Q: What does optB88-vdW//rev-vdW-DF2 give for nitrogen adatom layer on the Ti₅Si₃(0001) surface exposing both silicon and titanium (1.44 nm² cell) (remark: not checked against measurements; the surface itself rearranges)?
A: The mean formation energy per adsorbate at 8.3 per nm², against N₂(g) is -2.16 eV and the mean formation energy per adsorbate at 18.8 per nm², against N₂(g) is -1.54 eV.